First-principles data

Si: silicon with 5 H added, structure af0cd8 was studied in PBEsol, where its total energy change from the initial state equals 0.08 eV.